Computed values

Formula	Symmetry	Functional	Volume [Å^3/atom]
Ba2Ti11O24	P-1	DFT-HSE06	12.0